Calculated properties

When an extra H atom at an interstitial site in an amorphous HfO2 stack between TiN(111) electrodes, O-enriched by 5.2 per nm² (interface #1, 0.9 Å from the electrode's outermost atomic layer, 8.6×10¹³/cm²) is calculated with LAK (remark: one site in one model; includes a wider rearrangement of the stack; only its sign was checked against measurements), the shift of the metal/oxide barrier for electrons (positive toward higher effective work function) is 0.28 eV.